r2SCAN meta-GGA run on Nb5Ru in P4/mmm, (110) surface, 9.1 Å film finished: density of states within about 0.2 eV of the Fermi level = 1.088 states/eV per atom